Simulation summary

crystal & symmetry & case & theory & calculated energy band gap [eV] & expt. \\
\hline
ditantalum pentoxide & No. 139 & - & PBE0@PBE & 4.14 & Ta2O5 (phase not stated): band gap = 4.0 eV (approximate) \\
CaSrTi$_{2}$O$_{6}$ & No. 99 & - & DFT-HSE06 & 3.31 & - \\
molybdenum(IV) telluride & - & 2D sheet & LDA (VWN) & 0.00 & - \\
Pt2SnSi & Pmn21 & +2% biaxial strain in the (001) plane, other dimensions held & DFT-r2SCAN & 0.00 & - \\